{"compound": "Σ25 (430)[001] symmetric tilt grain boundary in diamond-cubic Ge", "method": "DFT-r2SCAN", "remark": "may depend on the cell's size", "shortest Ge-Ge distance [Å]": 2.39}